First-principles data

(110)-oriented zinc-blende SiGe surface, 9.8 Å film, hydrogen-capped
functional: WC
calculated smallest direct gap: 1.073 eV

In2CS (space group P3m1), (11-20) surface, 7.6 Å film
functional: HSE03
calculated smallest direct gap: 1.055 eV

germanium(II) telluride (GeTe), slab model of the (11-20) surface, about 10 Å thick
functional: DFT (r2SCAN)
calculated smallest direct gap: 0.721 eV

(100)-oriented SnSi2CGe2 surface (space group Imm2), 3.6 Å film
functional: DFT (PBE)
calculated smallest direct gap: 0.868 eV